Computed values

* tetragonal CaTiPt₂Sn (space group I4̄m2): DFT (PBEsol) (remark: without LO-TO splitting) top zone-centre optical mode 243 1/cm
* monoclinic Ta₂CrMn₂Fe (space group C2/m): r2SCAN+rVV10 (remark: doubtful) N(E) within ~0.2 eV of EF 0.754 states/eV per atom, spin polarization near EF 7.42 %, largest local magnetic moment (spin contribution) 2.299 μ_B
* rhombohedral Co₃PdGeSi₃ (space group R3): PET-OMat-S (machine-learned potential) ΔHf -0.41 eV per atom
* orthorhombic AlIn₃O₄Cl₄ (space group Fmm2): rVV10 ΔHf -1.76 eV per atom